Formula  Space group  Case  Method  Remark  Result
NH3 overlayer on RuAl(110) with both Al and Ru exposed  -  1.01 nm² surface supercell  harmonic free energies on r2SCAN+rVV10//rev-vdW-DF2  not checked against measurements; rough, and ignores reactions  equilibrium surface density of the adlayer, 200 °C, 10 Pa NH3 1.0 per nm²; equilibrium surface density of the adlayer, 300 °C, 10 Pa NH3 0.0 per nm²; equilibrium surface density of the adlayer, 400 °C, 10 Pa NH3 0.0 per nm²
amorphous In-Ga oxide (In:Ga = 1:1)  -  O atom (bonded to 2 In and 2 Ga at 1.88 to 2.26 Å), defect-free, quenched sample 8  LAK on r2SCAN geometries  such values missed their lab check; a learned potential made the glass  C_Q (e²qQ/h) of ¹⁷O 2.17 MHz
hydroxylated alpha-phase Al2O3 (0001) with 15.3 × 10¹⁴ bridging OH groups per cm²  -  C atom (in C10H24N3W; bonded to 3 H and N; one of 2 alike) of the adsorbed product of the step O-H* + W(NtBu)2(NMe2)2 → O-W(NtBu)2(NMe2)* + HNMe2, adsorbate coverage of 0.73 per nm²  HSE06 ΔSCF on r2SCAN+rVV10 geometries  its lab check passed, but had no case like this; the product may have lower forms  C 1s BE (vs. E_vac of the adsorbate-free surface, one-point calibration to experiment) 289.47 eV
Ga3AlP4  P-43m  interstitial Ru, an ordered alloy  r2SCAN with HSE06 band edges  a lower state may be missing; less sure for a partly filled d or f shell; a charge may not be stable  acceptor level (0/1−) above Ev 1.92 eV; acceptor level (0/1−) below Ec 0.37 eV; double acceptor level (1−/2−) above Ev 1.92 eV; double acceptor level (1−/2−) below Ec 0.36 eV
wurtzite gallium mononitride  -  V_Ga–Sc_Ga pair, charge -2, spin 1/2, about C1 symmetry, nucleus: Sc with 4 N at 1.94 to 2.17 Å, part of the defect, 4.59 Å from the atom with the most spin  PBEsol on HSE06 geometries  -  spin-up minus spin-down electron count in the atom's Voronoi cell 0.002 electrons
pre-reactive complex for the protonolysis reaction Ru(OH)2Cl2 + H2O → Ru(OH)3Cl + HCl in the gas phase  -  calculated as a singlet  ωB97M-V//ωB97X-D3(BJ)  not checked against measurements  H(298 K) − ΣH(free reactants, 298 K) -95.5 kJ mol⁻¹
polar orthorhombic (Pca21) HfO2 with Y on 6.25% of the cation sites and compensating vacancies on 1.56% of the O sites  -  clamped to the polar phase's (001) plane at -2% biaxial strain, in its own lowest orientation, one quasi-random Hf30Y2O63 cell  r2SCAN+rVV10  -  average Bader charge per Y atom 2.23 e; average Bader charge per Hf atom 2.73 e; average Bader charge per O atom -1.37 e
the third transition state in the aqueous cleavage of the Si-N bond of Si(NH2)2(OH)-NHSiH3 (a cluster model of silicon nitride) by acid hydrolysis with H3O⁺  -  2 further explicit waters, etchant at 1 mol/L, associative path; at this point: Si-O forms  B3LYP-D4/C-PCM  -  length of the Si–N bond to the leaving group 1.745 Å; absolute value of the imaginary frequency 70 cm^-1; forming Si–O bond distance 2.304 Å; angle between the forming bond and the leaving-group bond 179 degrees